r²SCAN gives Ni-decorated Σ5 (210)[001] symmetric tilt GB in face-centred cubic Al (interstitial, 1.12 solute atoms/nm²) a closest Ni-Al approach of 2.40 Å and a normal expansion relative to the clean grain boundary of 0.05 Å.